Task: estimate the r2SCAN meta-GGA result for ZrS (space group P4/nmm).
Answer: cohesive energy (E_coh) 5.98 eV per atom and density of states at the Fermi level 0.669 per eV per atom

Q: What does r2SCAN+rVV10 give for orthorhombic Cs2Pd2Sn (space group No. 71)?
A: The cohesive energy (E_coh) is 2.95 eV per atom.